At the r2SCAN level, CoPtO₄ (space group I4₁md, #109) shows a lattice parameter a of 6.230 angstrom and a lattice parameter c of 6.005 angstrom.
At the r2SCAN level, the (110) surface of ScPtNiSn (space group F-43m) (6.8 Å film) shows a workfunction of 4.00 eV.
According to r2SCAN, a neutral Fe vacancy in FePSe (space group P2₁/c, #14) (48-atom cell) has an average nearest-neighbor outward relaxation at the defect site of 0.098 angstrom and a max. displacement of host atoms of 0.319 angstrom.
At the PBEsol level, a neutral H interstitial in Ga3S4 (space group I41/amd) (28-atom cell, S-rich) shows an E_form of 0.55 eV.
According to r2SCAN+SOC, the (11-20) face of In₅N₂PAs₂ (space group R3m, #160) (7.9 Å film) has an E_vac − E_CBM of 4.52 eV.
At the HSE06 level, the (110) face of LaSc₅Zn₄ (space group P4/mmm, #123) (4.7 Å film) shows a computed energy band gap of 0.00 eV.
According to HSE06, the (101) face of FeNi₅ (space group P4/mmm, #123) (11.9 Å film) (remark: doubtful: the cells may be in different spin or electronic states, so their differences needn't come from the stated change) has a density of states within about 0.2 eV of the Fermi energy of 0.322 states/eV per atom and a spin polarisation near the Fermi level of -30.85 %.
At the HISS level, N on the O site in a sheet of Pb₂CdO₂I₂ (1 in 10) shows a valence band maximum below the vacuum level of 6.46 eV.
At the PBEsol+DMFT level, Mg on the Mn site in Mn₂Fe₂Co (space group I4/mmm, #139) (1 in 10) shows a highest long-lived on-site d-electron moment in the paramagnetic (PM) phase of 1.915 μB and a largest instantaneous d-shell magnetic moment of 2.526 μB.
At the PBEsol+D3(BJ) level, In substituting for Zn in Au7Zn (space group Fm-3m) (1 in 4) (remark: doubtful: it includes the strain energy of another functional's geometry) shows an energy of substitution of -0.15 eV.
According to PET-MAD-S 1.6 (machine-learned potential), LiAg3Hg2Si2Se8 (space group P1) has a shear modulus (VRH average) of 12.44 GPa, an E_Hill of 34.12 GPa, an ω_max(Γ) of the simulation cell of 412.9 cm^-1, an energy of mixing ΔE_mix (reference states: Li₂HgSiSe₄ and Ag₂HgSiSe₄, both in space group Pmn21) of 1.073 meV per atom, a polycrystalline Poisson's ratio ν (Hill average) of 0.371 and a longitudinal sound speed in the polycrystalline material of 3.240 km/s.
According to PET-OMat-S (machine-learned potential), a neutral S vacancy (site 2 of 3) in a sheet of Sb2S3 (30-atom cell, S-rich) has an E_form of 0.99 eV.
According to rVV10, a nanosheet of N₂S₃Cl₂ (space group P2₁, #4) (1 layer) has an average electron effective mass of 0.93 m_e.
At the rVV10 level, InAlSe₃ (space group R3m, #160) shows an average electron effective mass of 0.11 m_e.
According to SOGGA11, Pt2Cu3Zn3 (space group Pmmm) has a density of states within about 0.4 eV of the Fermi energy of 0.292 states/eV per atom.
At the HSE06 level, LaTeSe2O (space group P4/nmm) shows a density of states within about 0.2 eV of the Fermi energy of 0.125 states/eV per atom.
According to N12-SX, a neutral In vacancy (site 1 of 2) in MgIn2HfO6 (space group R3) (40-atom cell) has a computed width of the largest electronic gap close to EF of 2.245 eV, a computed gap between the highest occupied and lowest unoccupied levels of 1.864 eV, a net spin magnetization integrated over the cell of 3 μB and a maximum local spin moment of 0.635 μB.
At the r2SCAN level, the (11-20) face of Cd₃Hg₂Se₅ (space group R3m, #160) (6.5 Å film) shows an E_vac − E_CBM of 4.28 eV.
According to HSE06, Sr on the Ba site in BaSnO₃ (space group Imma, #74) (1 in 6) (remark: doubtful) has an energy of substitution of 0.10 eV.
At the MACE-MPA-0 (machine-learned potential) level, Ni substituting for Rh in IrRhCo2 (space group I-4m2) (1 in 9) shows an energy of substitution of 0.09 eV.
According to BEEF-vdW, RbF2 (space group I4/mmm) (remark: doubtful: the average over energy may be far from the value at the Fermi level itself, and can even change the other way) has a density of states within about 0.4 eV of the Fermi energy of 0.880 states/eV per atom.
According to LDA, CdHgGeSiP₄ (space group I-4, #82) has a second-order elastic constant C13 of 68.48 GPa, a second-order elastic constant C33 of 115.5 GPa, a second-order elastic constant C44 of 55.80 GPa, an ω_max(Γ) of the simulation cell of 471.9 cm^-1, a polycrystalline Poisson's ratio ν (Hill average) of 0.290 and a longitudinal sound speed in the polycrystalline material of 5.204 km/s.
At the LDA level, In4SeS7 (space group Cm) (remark: doubtful: it includes the strain energy of another functional's geometry) shows a ΔHf of -0.46 eV/atom.
According to LDA, the (100) surface of tetragonal zircon BiVO4 (space group I41/amd) (3.7 Å film) has a valence band maximum below the vacuum level of 7.49 eV.